Computed values

Task: estimate the r²SCAN result for Au (Fm-3m) (in shear on (001) along [110], other stresses relaxed) (remark: past the first instability in r2SCAN).
Answer: strain perpendicular to the slip plane at a shear strain of 10.5% 3.6 %, strain perpendicular to the slip plane at a shear strain of 12.2% 4.4 %, strain perpendicular to the slip plane at a shear strain of 14% 5.2 %, strain perpendicular to the slip plane at a shear strain of 15.8% 6.0 % and strain perpendicular to the slip plane at a shear strain of 17.5% 6.7 %